Computed values

Crystal  System  Theory  Remark  ¹⁷O quadrupole coupling C_Q (eQV_zz/h) [MHz]
amorphous InGaZnO4  O atom (bonded to 1 In, 2 Ga and 1 Zn; to 1 In and 2 Ga without the defect; 3.59 Å from the defect) at interstitial H (charge -1; as a hydroxyl; nearest metals Zn at 2.5 Å, Ga at 2.6 Å, Ga at 2.6 Å, Zn at 2.7 Å and In at 3.0 Å)  HSE06 on r2SCAN geometries  such values missed their lab check; a learned potential made the glass; it may ionize in a larger cell; metals trap two of the electrons, and in HSE06 such forms are almost never as stable as charge +1; includes a lasting rearrangement of the glass  -4.32